GeMgTa, (001) thin film, ~14 Å thick, indexed on the ordered crystal's axes, outermost Mg replaced by Cd by SOGGA → DOS near EF (about ±0.2 eV) 0.590 states/eV per atom
(110) NbRh8 surface (space group I4/mmm, no. 139), 11.4 Å slab by HISS → DOS near EF (about ±0.2 eV) 0.778 states/eV per atom
(10-10) CuGe2Pt3Sc3 surface (space group P-62m, no. 189), 17.0 Å slab by r²SCAN+SOC → DOS near EF (about ±0.2 eV) 0.529 states/eV per atom
CaIn2Ni, (001) thin film, approx. thickness 8 Å, Al instead of the outermost In by AM05 (remark: doubtful) → DOS near EF (about ±0.2 eV) 0.566 states/eV per atom
(10-11) Cr6Ge6Sc surface (space group P6/mmm, no. 191), 7.6 Å slab by PBEsol (remark: doubtful: the cells may be in different spin or electronic states, so their differences needn't come from the stated change) → DOS near EF (about ±0.2 eV) 0.774 states/eV per atom
(100) As2Pd8Sn surface (space group P-1, no. 2), 8.9 Å slab by PBEsol → DOS near EF (about ±0.2 eV) 0.434 states/eV per atom
(100) Ga2Pt7Sn surface (space group I4/mmm, no. 139), 6.1 Å slab by HSE06 → DOS near EF (about ±0.2 eV) 0.349 states/eV per atom
(111) PPd2 surface (space group Fm-3m, no. 225), 16.3 Å slab by r²SCAN+D3(BJ)-ATM → DOS near EF (about ±0.2 eV) 0.573 states/eV per atom
La2Pd2SiAs (space group P-6m2), (11-20) surface, 6.4 Å film by r²SCAN+SOC → DOS near EF (about ±0.2 eV) 0.748 states/eV per atom
CHfNZr (space group I-4m2, no. 119) by MS1 → DOS near EF (about ±0.2 eV) 0.220 states/eV per atom
BaPdSn3, (100) film, about 10 Å thick, with Ni for the outermost Pd by BLYP (remark: doubtful) → DOS near EF (about ±0.2 eV) 0.544 states/eV per atom
(10-11) hcp Ag surface (space group P63/mmc, no. 194), 10.9 Å slab by PBEsol+D3(BJ) → DOS near EF (about ±0.2 eV) 0.300 states/eV per atom
(110) Cu4GaY5 surface (space group P4/mmm, no. 123), 7.3 Å slab by r2SCAN → DOS near EF (about ±0.2 eV) 0.788 states/eV per atom
Cu2MnNi (space group I4/mmm, no. 139) by LDA → DOS near EF (about ±0.2 eV) 0.487 states/eV per atom, mean Fermi velocity ⟨vF⟩ 4.573 10⁵ m/s, spin polarization near EF -4.32 %, largest atomic spin magnetic moment 3.171 μB
Cs2IrCl4Br2 (space group I4/mmm), (100) surface, 7.4 Å film by PBEsol → DOS near EF (about ±0.2 eV) 0.827 states/eV per atom, spin polarization near EF -79.07 %, largest atomic spin magnetic moment 0.533 μB
Ni2SbZr2 (space group P4/mbm, no. 127) by r2SCAN → DOS near EF (about ±0.2 eV) 0.438 states/eV per atom